{"formula": "Co(acac)2 adsorbed on Si-terminated CoSi2(111) precovered with 6.1 Co per nm²", "case": "1.49 nm² cell, acac: acetylacetonate", "xc": "rev-vdW-DF2", "shortest bond from adsorbate Co to surface Si [Å]": 2.52, "shortest bond from adsorbate Co to surface Co [Å]": 2.63, "shortest bond from adsorbate C to surface Co [Å]": 2.08, "shortest bond from adsorbate O to surface Co [Å]": 1.95, "longest C-C bond length within the adsorbate [Å]": 1.51, "longest Co-O bond length within the adsorbate [Å]": 1.91}